Q: What does r2SCAN meta-GGA give for a Zn atom (bonded to 5 O; 2.29 Å from the defect) at an O vacancy with one H 3.7 Å away (charge -1; as H on metal; the missing O was bonded to 1 Ga and 3 Zn; the metals nearest to the vacant site are Ga at 1.3 Å, Ga at 1.7 Å, Zn at 2.3 Å, Zn at 3.3 Å and Zn at 3.4 Å) in amorphous InGaZnO_x (In/Ga/Zn molar ratio 1/3/6) (remark: not checked against measurements; a learned potential made the glass; metals trap two of the electrons, and in HSE06 such forms are almost never as stable as charge +1; without the cell's charged background, about 0.2 eV higher per unit of positive charge; with the core hole its sign may differ)?
A: The Zn 1s binding energy shift in the initial-state approximation, relative to the Zn mean in the pristine film is 0.04 eV and the ΔEB(Zn 1s, initial state) with respect to the same site in the defect-free cell is -0.13 eV.